We ran r2SCAN, from the optical spectrum on Mg2PdGa3 (Cmcm, #63) and found that its intraband plasma frequency is 5.56 eV.
When CdHSI (Pmn21, #31) is calculated with DD-r2SCANH with spin-orbit coupling, the smallest vertical gap relative to the band gap Eg, both from DD-r2SCANH is 0.13 eV.
We ran r2SCAN+rVV10, for the best-conducting or the mean polarisation on YGeS (P4/nmm, #129) and found that its energy of the first plasmon for the polarisation of highest conductivity or averaged over polarisations is 17.53 eV.
When CaCu3Zn2 (Cmmm, #65) is calculated with PBEsol, the ΔHf is -0.19 eV atom⁻¹.
We ran r2SCAN+rVV10, for the best-conducting or the mean polarisation on Nb2NS2 (P-3m1, #164) and found that its energy of the first plasmon for the polarisation of highest conductivity or averaged over polarisations is 8.04 eV.
We ran r2SCAN on ZrRuSb (P63mc) and found that its ΔHf is -0.61 eV atom⁻¹.
When LaRu2GeSi (I4mm, #107) is calculated with phonons alone in PBEsol, at 300 K, the electron mean free path λ (300 K) is 9.9 nm.
We ran HSE06 on Al2CF2 (P3m1, #156) and found that its calculated band gap Eg is 1.84 eV.
When La4BiO4(SO4)(OH)S2 (Cc) is calculated with r2SCAN, the magnetic moment per atom is 0.00 Bohr magnetons per atom.
We ran r2SCAN on CsGaOBr2 (Pnma, #62) and found that its ρ_calc is 3.66 g/cc, its energy relative to the most stable decomposition products is 126 meV/atom and its atomization energy per atom is 3.49 eV atom⁻¹.
We ran r2SCAN on NdOs2BeB (F222, #22) and found that its ΔHf is -0.20 eV atom⁻¹.
We ran HSE06 on NaInO2 (Fd-3m, #227) and found that its calculated band gap Eg is 3.59 eV. Measurements on NaInO2 (layered structure) find a band gap of 3.9 eV.